Calculated properties

When Hg4ZnSeTe4 in #160 is calculated with LDA (remark: doubtful: it includes the strain energy of another functional's geometry), the heat of formation is -0.1 eV/atom.

When Hf3TiFe8 in R3m is calculated with r²SCAN (remark: doubtful), the heat of formation is -0.2 eV/atom.

When Y4FeZn3 in #123 is calculated with LDA (remark: doubtful: it includes the strain energy of another functional's geometry), the heat of formation is -0.2 eV/atom.

We ran GGA-PBEsol on Li2HgSiS3Se in Cc and found that its heat of formation is -0.8 eV/atom.

We ran r²SCAN on UAu2B2C in #139 and found that its heat of formation is -0.1 eV/atom.

We ran MACE-MPA-0 (machine-learned potential) on PtPdGeSi in #99 and found that its heat of formation is -0.4 eV/atom.

We ran PET-OMat-S (machine-learned potential) on TaWGe in #189 and found that its heat of formation is -0.1 eV/atom.

When Zr2Se3Te in #187 is calculated with HSE06+D3(BJ) (remark: doubtful: it includes the strain energy of another functional's geometry), the heat of formation is -1.2 eV/atom.

We ran SevenNet-0+D3(BJ) (machine-learned potential) on ZnCdSbN3 in #8 and found that its heat of formation is 0.2 eV/atom.

We ran MACE-MPA-0 (machine-learned potential) on LaY2RhPd2Ge3 in #38 and found that its heat of formation is -0.9 eV/atom.

When MgTiO3 in #148 (R-3 order with 62% unlike pairs) is calculated with rSCAN (remark: doubtful: it includes the strain energy of another functional's geometry), the heat of formation is -3.2 eV/atom. When MgTiO3 (geikielite, R-3) is measured, the formation enthalpy is -375.8 kcal/mol.

When Mn3Fe3Co2Pt2 in #99 is calculated with PET-OMat-S (machine-learned potential), the heat of formation is -0.1 eV/atom.

When Y6CAs2S3 in #12 is calculated with r²SCAN, the heat of formation is -1.9 eV/atom.

We ran GGA-PBEsol on Ru4Ga in #87 and found that its heat of formation is 0.0 eV/atom.

When Ti3Ru in #123 is calculated with vdW-DF (remark: doubtful: it includes the strain energy of another functional's geometry), the heat of formation is -0.4 eV/atom.

We ran r2SCAN+SOC on Sc6Ru3Pt2 in #71 and found that its heat of formation is -0.8 eV/atom.

When Cu2Si2PBi3 in #5 is calculated with HSE06 (remark: doubtful: it includes the strain energy of another functional's geometry), the heat of formation is 0.2 eV/atom.

When PbAs2O6 in #162 is calculated with rMS-RPBEl (remark: doubtful: it includes the strain energy of another functional's geometry), the heat of formation is -1.1 eV/atom.

When Ag3NbS2Se2 in Cmm2 is calculated with PET-OMat-S (machine-learned potential), the heat of formation is -0.5 eV/atom.

When Ni2AuCuIn2 in #187 is calculated with LDA, the heat of formation is 0.0 eV/atom.

We ran SevenNet-0 (machine-learned potential) on NbNi8 in #139 and found that its heat of formation is -0.1 eV/atom.

We ran GAM on Hg5MgSe5Te in #25 and found that its heat of formation is -0.2 eV/atom.

When AgMnSe2 in #160 is calculated with SCAN (remark: doubtful: it includes the strain energy of another functional's geometry), the heat of formation is -0.4 eV/atom.

When Mg2Ge2P3As in #6 (P1 order with 58% unlike pairs) is calculated with PET-MAD-S 1.6 (machine-learned potential), the heat of formation is -0.3 eV/atom.

We ran r²SCAN on Co3AlCu2 in #38 (remark: doubtful: it includes the strain energy of another functional's geometry) and found that its heat of formation is 0.0 eV/atom.

When MnZrO3 in R3c is calculated with GGA-PBEsol, the heat of formation is -2.6 eV/atom.

When SnPtO4 in #109 is calculated with TM, the heat of formation is -1.2 eV/atom.

We ran LDA on CdScAu in #189 (remark: doubtful: it includes the strain energy of another functional's geometry) and found that its heat of formation is -0.6 eV/atom.

We ran RPA@r2SCAN on ZrPtSSe3 in #8 and found that its heat of formation is -1.0 eV/atom.

We ran WC on HfMoSi3C5 in P3m1 (remark: doubtful: it includes the strain energy of another functional's geometry) and found that its heat of formation is 0.0 eV/atom.

When Mo2Co3Pt2Ni in #119 is calculated with GGA-PBEsol, the heat of formation is -0.1 eV/atom.

We ran LDA on Ga3Al5N8 in #6 (Pm order with 58% unlike pairs) (remark: doubtful: it includes the strain energy of another functional's geometry) and found that its heat of formation is -1.4 eV/atom.